compound	case	theory	remark	result
amorphous Si₂₈B₂₄N₅₄C₈H₁₀ cell representing SiBCN with 8 at.% H	reaction B-N + HBr → B-Br + H-N of one molecule with one B-N bond, single site chosen for a low-energy product: bond length 1.47 Å, B under attack bound to 3 N, departing N bound to 3 B with angles of 96° and 118° to that bond	r²SCAN+rVV10	barely checked against measurements; the glass is a bond-switching model; this glass's gap and easiest reactions may be those of defects; probably about 0.2 eV too low, to judge by coupled cluster on molecules; the attacked bond doesn't fully break	transition-state energy (relative to the free gas and the empty glass) 1.27 eV; activation barrier (from the molecule's lowest state beside the bond) 1.65 eV
SiO₂ (amorphous, Si:OH = 6:1, model formula Si₃₆O₇₅H₆)	reaction Si-O + H2S → Si-SH + H-O of one molecule with one Si-O bond, scission of a representative 1.61 Å bond, with 4 O around the attacked silicon and 2 Si subtending 150° at the leaving oxygen	r²SCAN on r²SCAN+rVV10 geometries	barely checked against measurements; the glass is a bond-switching model; probably about 0.2 eV too low, to judge by coupled cluster on molecules	transition-state energy (relative to the free gas and the empty glass) 2.51 eV; activation barrier (from the molecule's lowest state beside the bond) 2.68 eV
a-Hf₂Si₂O₅N₂	reaction Si-O + H2 → Si-H + H-O of one molecule with one Si-O bond, selected typical bond: 1.66 Å, target Si coordination: 2 O and 2 N, leaving O coordination: 1 Si and 2 Hf, angles to the bond at that O: 92°, 97°	r²SCAN on r²SCAN+rVV10 geometries	barely checked against measurements; a learned potential made the glass; other bonds change too; probably about 0.2 eV too low, to judge by coupled cluster on molecules; the search is unsure in glasses with a metal; the highest of 2 saddles	transition-state energy (relative to the free gas and the empty glass) 3.15 eV; activation barrier (from the molecule's lowest state beside the bond) 2.11 eV
hydrogenated amorphous silicon carbon nitride (SiCN:H) with 21 at.% H (model composition Si₄₆N₃₂C₂₆H₂₈)	reaction Si-H + H2 → Si-H + H2 of one molecule with one Si-H bond, one site selected for low TS energy, d(Si–H) = 1.47 Å, attacked Si with 1 H, 2 N and 1 C neighbors, leaving H with 1 Si	rev-vdW-DF2 on r²SCAN+rVV10 geometries	barely checked against measurements; the glass is a bond-switching model; this glass's gap and easiest reactions may be those of defects; probably about 0.2 eV too low, to judge by coupled cluster on molecules; the highest of 2 saddles; the H passes by way of another atom	transition-state energy (relative to the free gas and the empty glass) 2.11 eV; activation barrier (from the molecule's lowest state beside the bond) 1.23 eV
a-WO₃	reaction W-O + H2O → W-OH + H-O of one molecule with one W-O bond, scission of a representative 1.83 Å bond, with 6 O around the attacked tungsten and 2 W subtending 112° at the leaving oxygen	rev-vdW-DF2 on r²SCAN+rVV10 geometries	barely checked against measurements; a learned potential made the glass; its cells are open ones, with large voids; probably about 0.2 eV too low, to judge by coupled cluster on molecules; the search is unsure in glasses with a metal; the attacked bond doesn't fully break	transition-state energy (relative to the free gas and the empty glass) 0.46 eV
(011̄2) facet of InF₃	ligand transfer F* + Ga(CH3)3 → CH3* + GaF(CH3)2, which hands CH3 to a top In atom (originally bonded to 6 F), simulation cell with a 1.17 nm² cross-section parallel to the surface	RPBE//r²SCAN+rVV10	r2SCAN+rVV10 missed its lab check on barriers; a higher saddle may lie on the way; the barrier may be largely the molecule's release from another site; the saddle may be that of another motion	transition-state energy (relative to the separated reactants) 0.30 eV; reverse barrier (from the adsorbed products) 0.51 eV
carbon-doped oxide (SiCOH) with one CH3 per Si (amorphous Si₂₂C₂₂O₃₃H₆₆ model)	reaction Si-CH3 + HBr → Si-Br + CH4 of one molecule with one Si-CH3 bond, attack at the Si of one SiO3C1 unit, 1.84 Å bond taken as typical, leaving C attached to 3 H and 1 Si at 109°, 112° and 112° to this bond	r²SCAN on r²SCAN+rVV10 geometries	barely checked against measurements; the glass is a bond-switching model; probably about 0.2 eV too low, to judge by coupled cluster on molecules	transition-state energy (relative to the free gas and the empty glass) 1.75 eV; activation barrier (from the molecule's lowest state beside the bond) 1.98 eV
amorphous Si2N2O with 1.7 NH2, 3.4 OH and 3.4 NH per nm²	etch step (*NH)2(*O)Si(OH) + HF(g) + NH3(g) → (*NH)2SiF(OH) + *OH + NH3(g) (HF breaking the Si-O back bond, with NH3 as the proton's relay), at the Si that starts bonded to O at 1.62, O at 1.66, N at 1.70 and N at 1.73 Å, whose 1.66 Å bond breaks, 1.18 nm² cell	HSE06-D3(BJ)//r²SCAN+rVV10	r2SCAN+rVV10 missed its lab check on barriers; a higher saddle may lie on the way; its edge-sharing tetrahedra may be unusually reactive; one patch of a glass that a learned potential made; one site of one small amorphous model; the surface is metastable, as it has a lower form	transition-state energy (relative to the separated reactants) -0.21 eV; reverse barrier (from the adsorbed products) 1.09 eV
BSG oxide with a 4:15 B-to-Si atomic ratio (simulation cell Si₃₀B₈O₇₂)	reaction B-O + H2 → B-H + H-O of one molecule with one B-O bond, for one 1.36 Å bond taken as typical, with O (linking 1 B and 1 Si at 125°) displaced from the attacked B (3-fold coordinated by O)	r²SCAN+rVV10	barely checked against measurements; the glass is a bond-switching model; probably about 0.2 eV too low, to judge by coupled cluster on molecules; the attacked bond doesn't fully break	transition-state energy (relative to the free gas and the empty glass) 2.05 eV; activation barrier (from the molecule's lowest state beside the bond) 2.16 eV
α-quartz SiO₂(0001) surface with a coverage of 9.7 F per nm²	etch step (*O)SiF3 + Cl(g) → *O• + SiClF3(g) (Cl• breaking the last Si-O back bond, from the Si side; once the site has reacted with 1 HF), simulation cell with a 1.44 nm² cross-section parallel to the surface	r²SCAN+rVV10	this method missed its lab check on barriers; semilocal DFT tends to lower or remove radicals' barriers; without the halogen atom's spin-orbit coupling	transition-state energy (relative to the separated reactants) 1.13 eV
clean In-adatom InN(0001)-(2×2) surface	reaction HCl(g) → Cl* + H* (dissociative adsorption; Cl goes to the In adatom and H to the In rest atom) at an adatom and the nearest rest atom (bare In and bare In), cell cross-section 1.30 nm² parallel to the surface	HSE06-D3(BJ)//r²SCAN+rVV10	r2SCAN+rVV10 missed its lab check on barriers; a barrierless path may exist; the path was followed in a higher electronic state	transition-state energy (relative to the separated reactants) -0.03 eV
BPSG (Si₂₈B₆P₄O₇₅ model, Si:B:P = 14:3:2)	reaction Si-O + CH3OH → Si-OCH3 + H-O of one molecule with one Si-O bond, scission of a representative 1.61 Å bond, with 4 O around the attacked silicon and 2 Si subtending 137° at the leaving oxygen	r²SCAN on r²SCAN+rVV10 geometries	barely checked against measurements; the glass is a bond-switching model; probably about 0.2 eV too low, to judge by coupled cluster on molecules; the highest of 2 saddles	transition-state energy (relative to the free gas and the empty glass) 2.08 eV; activation barrier (from the molecule's lowest state beside the bond) 1.58 eV
a-GeO₂	reaction Ge-O + CH3OH → Ge-OCH3 + H-O of one molecule with one Ge-O bond, attack on Ge bonded to 4 O, cleaving one 1.77 Å bond to O that bridges 2 Ge at 111°, site chosen for low product energy	rev-vdW-DF2 on r²SCAN+rVV10 geometries	barely checked against measurements; a learned potential made the glass; other bonds change too; probably about 0.2 eV too low, to judge by coupled cluster on molecules; the attacked bond doesn't fully break	transition-state energy (relative to the free gas and the empty glass) -0.02 eV; activation barrier (from the molecule's lowest state beside the bond) 0.87 eV
(111) surface of germanium with one H atop every top-layer Ge atom	etch step I(g) → I (on its neighbour Ge), with the surface's Ge-Ge (the named bond) parted, which frees GeI3 (the first reaction of I• near the Ge-Ge back bond of (*Ge)GeI3), simulation cell with a 1.25 nm² cross-section parallel to the surface	HSE06-D3(BJ)//r²SCAN+rVV10	this method missed its lab check on barriers; a barrierless path may exist; a lower path may exist; another bond may react more easily; semilocal DFT tends to lower or remove radicals' barriers; without the halogen atom's spin-orbit coupling	transition-state energy (relative to the separated reactants) 0.19 eV
organosilicate glass (SiCOH) with one methyl group to three Si (modelled as Si30C10O55H30)	reaction Si-CH3 + CH3OH → Si-OCH3 + CH4 of one molecule with one Si-CH3 bond, lowest found in a search over such bonds	r²SCAN on r²SCAN+rVV10 geometries	barely checked against measurements; the glass is a bond-switching model; probably about 0.2 eV too low, to judge by coupled cluster on molecules	transition-state energy (relative to the free gas and the empty glass) 1.55 eV
a-Si:H supercell of composition H₁₂Si₁₀₈ (hydrogen atomic fraction 10%)	reaction Si-Si + HBr → Si-Br + H-Si of one molecule with one Si-Si bond, typical homopolar bond of 2.29 Å, target Si with 1 H and 3 Si neighbours, departing Si with 4 Si neighbours making 103°, 113°, 123° with the bond	r²SCAN+rVV10	barely checked against measurements; a learned potential made the glass; some cells of the glass have a lower form; probably about 0.2 eV too low, to judge by coupled cluster on molecules; the attacked bond doesn't fully break	transition-state energy (relative to the free gas and the empty glass) 1.19 eV
a-Nb₂O₅	reaction Nb-O + H2S → Nb-SH + H-O of one molecule with one Nb-O bond, one bond selected for low E_TS, r = 3.39 Å, CN(attacked Nb) = 5 O, CN(leaving O) = 2 Nb, θ(Nb–O–Nb) = 113° and 134° relative to the bond	r²SCAN on r²SCAN+rVV10 geometries	barely checked against measurements; a learned potential made the glass; other bonds change too; probably about 0.2 eV too low, to judge by coupled cluster on molecules; the search is unsure in glasses with a metal; the attacked bond doesn't fully break; a higher saddle may lie on the way; counted from a lower form of the glass	transition-state energy (relative to the free gas and the empty glass) 0.36 eV
a-GeSe₂	reaction Ge-Se + H2O → Ge-OH + H-Se of one molecule with one Ge-Se bond, one site chosen for a low-lying TS, d(Ge–Se) = 2.34 Å, ∠Ge–Se–Ge = 103°, 4 Se on the attacked Ge, 2 Ge on the leaving Se	r²SCAN+rVV10	barely checked against measurements; a learned potential made the glass; probably about 0.2 eV too low, to judge by coupled cluster on molecules; the highest of 2 saddles	transition-state energy (relative to the free gas and the empty glass) 0.33 eV; activation barrier (from the molecule's lowest state beside the bond) 0.33 eV
a-LaAlO₃	reaction Al-O + NH3 → Al-NH2 + H-O of one molecule with one Al-O bond, search over bonds of this kind, lowest result	PBE0-D3(BJ) on r²SCAN+rVV10 geometries	barely checked against measurements; a learned potential made the glass; probably about 0.2 eV too low, to judge by coupled cluster on molecules; the search is unsure in glasses with a metal	transition-state energy (relative to the free gas and the empty glass) -0.17 eV
In₂O₃(111) (bixbyite, Ia-3, fluorinated surface, 3.4 F/nm²)	ligand transfer F* + Al(C2H5)3 → C2H5* + AlF(C2H5)2, which hands C2H5 to a top In atom (originally bonded to 3 O and 3 F), simulation cell with a 1.78 nm² cross-section parallel to the surface	rev-vdW-DF2//r²SCAN+rVV10	r2SCAN+rVV10 missed its lab check on barriers; a higher saddle may lie on the way; a lower path may exist; the barrier may be largely the molecule's release from another site	transition-state energy (relative to the separated reactants) -0.41 eV; reverse barrier (from the adsorbed products) 1.90 eV
a-GeSe	reaction Ge-Ge + H2S → Ge-SH + H-Ge of one molecule with one Ge-Ge bond, search over bonds of this kind, lowest result	PBE0-D3(BJ) on r²SCAN+rVV10 geometries	barely checked against measurements; a learned potential made the glass; probably about 0.2 eV too low, to judge by coupled cluster on molecules; includes a lasting rearrangement of the glass	transition-state energy (relative to the free gas and the empty glass) 0.76 eV
amorphous fluorinated silicon oxide (SiOF) with 7 at.% fluorine (simulation cell Si₃₆F₈O₆₈)	reaction Si-O + H2S → Si-SH + H-O of one molecule with one Si-O bond, search over bonds of this kind, lowest result	r²SCAN on r²SCAN+rVV10 geometries	barely checked against measurements; the glass is a bond-switching model; probably about 0.2 eV too low, to judge by coupled cluster on molecules	transition-state energy (relative to the free gas and the empty glass) 1.59 eV
amorphous GeS2	reaction Ge-S + HBr → Ge-Br + H-S of one molecule with one Ge-S bond, at one 2.35 Å bond picked for a low transition state, with the attacked Ge bonded to 2 S, and the leaving S to 2 Ge at an angle of 83° to the bond	r²SCAN on r²SCAN+rVV10 geometries	barely checked against measurements; a learned potential made the glass; probably about 0.2 eV too low, to judge by coupled cluster on molecules	transition-state energy (relative to the free gas and the empty glass) 0.16 eV
hydrogenated amorphous silicon carbide (SiC:H) with 42% H (modelled as Si40C44H60)	reaction Si-Si + HBr → Si-Br + H-Si of one molecule with one Si-Si bond, at one 2.39 Å bond picked as typical, with the attacked Si bonded to 1 H, 2 C and 1 Si, and the leaving Si to 2 C and 2 Si at angles of 95°, 115° and 130° to the bond	rev-vdW-DF2 on r²SCAN+rVV10 geometries	barely checked against measurements; the glass is a bond-switching model; probably about 0.2 eV too low, to judge by coupled cluster on molecules; the highest of 2 saddles	transition-state energy (relative to the free gas and the empty glass) 2.29 eV; activation barrier (from the molecule's lowest state beside the bond) 1.76 eV